YIn2P3O12 (space group Imma, #74) / r2SCAN / formation energy: -2.57 eV/atom